DFT results

clean Co(0001) surface, surface Co atom (bonded to 9 Co, and to O of the adsorbate; 0.1 Å above the adsorbate-free surface's top heavy atom; one of 2 alike) beside the adsorbed product of the step H2O → OH* + H* (H2O dissociates at a bond to H), surface concentration Γ = 1.19 nm⁻²; r2SCAN+rVV10 (remark: the product may have lower forms); shortest bond length Co-Co 2.41 Å; longest bond length Co-Co 2.58 Å; bond length Co-O (to the adsorbate) 1.98 Å